{"formula": "a free-standing (110) film of 6 cation layers cut from tetragonal (P42/nmc) Hf0.5Zr0.5O2", "case": "indexed on a 3.6 × 3.6 × 5.2 Å cell, Hf and Zr in alternate planes, with 2 NH3 taken up on each face per 26 Å² cell", "xc": "r2SCAN+rVV10", "remark": "not checked against measurements; it may have no barrier to the lower form; only metastable", "surface stress along the 5.06 Å cell edge (tensile positive) [N/m]": -1.47, "surface stress f⊥ (perpendicular to the 5.06 Å cell edge, positive for tension) [N/m]": -1.63, "magnitude of the shear component of the surface stress along the 5.06 Å axis [N/m]": 0.00}
{"formula": "free-standing (001) slab of polar orthorhombic (Pca21) ZrO2 with 4 cation layers", "case": "polar axis c, with 1 × (F⁻ added on the positive face and O replaced by F on the negative face) per 27 Å² cell", "xc": "r2SCAN+rVV10", "remark": "not checked against measurements", "surface stress along the 5.06 Å cell edge (tensile positive) [N/m]": 1.68, "surface stress f⊥ (perpendicular to the 5.06 Å cell edge, positive for tension) [N/m]": -0.52, "magnitude of the shear component of the surface stress along the 5.06 Å axis [N/m]": 2.30}